Simulation summary

When Co2Mn2O7 (Fdd2) is calculated with PBE+U, the formation energy is -1.32 eV atom⁻¹.
When AlIn3Ga2N6 (No. 25) (at 4 GPa) is calculated with PET-MAD-S 1.6 (machine-learned potential), the average volume per atom is 10.6 Å³ per atom.
We ran DFT (LDA) on an atomically thin sheet of SnVSe4 (remark: doubtful) and found that its maximum local spin moment is 0.000 μ_B.
When InTa4Te4Se4 (No. 216) is calculated with MACE-MPA-0 (machine-learned potential), the formation energy is -0.57 eV atom⁻¹.
We ran DFT-PBEsol on Zr2LaKO6 (No. 121) and found that its calculated VBM–CBM gap is 3.72 eV.
We ran mBJ on PbHgSeTe (R3m) and found that its calculated lowest direct bandgap is 0.932 eV.
When AlYO3 (No. 160) is calculated with DFT (r2SCAN), the orientationally averaged effective hole mass (harmonic average) is 0.825 m0.
When Al3CoPtIr (No. 99) is calculated with DFT-PBEsol, the average volume per atom is 13.0 Å³ per atom.
We ran DFT-PBE on ordered Mg0.25Cd0.25Zn0.5O (No. 6) (+1.2% uniaxial strain along [010]) and found that its longest Mg bond length in the first coordination shell is 2.037 Å and its average transverse strain is -0.413 %.
When CuPt-ordered Ga0.5Al0.5As (No. 160) (+1% biaxial strain in the (0001) plane) is calculated with PW91, the calculated lowest direct bandgap is 0.486 eV.
When beta-FeB (Pnma) (+2.4% biaxial strain in the (001) plane) is calculated with SevenNet-l3i5 (machine-learned potential), the E_strained − E_unstrained is 9.826 meV/atom and the half-trace of the in-plane stress tensor (compression negative) is 8.116 GPa.
When Ga4Al2N3P3 (P3m1) (+2% biaxial strain in the (0001) plane) is calculated with CHGNet 0.3.0 (machine-learned potential), the average volume per atom is 15.9 Å³ per atom.
We ran hybrid DFT (HSE06) on an atomically thin sheet of Y2Te2S (on the lattice of Bi2Te2S) and found that its electron affinity (EA) is 4.72 eV.
We ran DFT (LDA) on GaFe2PrP (No. 107) (remark: doubtful) and found that its density of states within about 0.2 eV of the Fermi energy is 0.694 states/eV per atom.
When Rb2SiF6 (No. 225) (on the lattice of K2SiF6) is calculated with DFT-PBEsol, the min. optical phonon freq. at Γ (imag. as negative) is 104.3 1/cm, the mean high-frequency relative permittivity is 2.073, the directionally averaged long-wavelength refractive index is 1.440 and the n_e − n_o is 0.000. Experimentally, unstrained Rb2SiF6 (Fm-3m) has a refractive index of 1.3534 (at 589 nm).
We ran PBE+U on Eu4OI6 (No. 186) and found that its calculated E_g sampled on the k-grid (possibly larger than the full-zone gap, set to 0 when less than 0.1 eV) is 2.72 eV.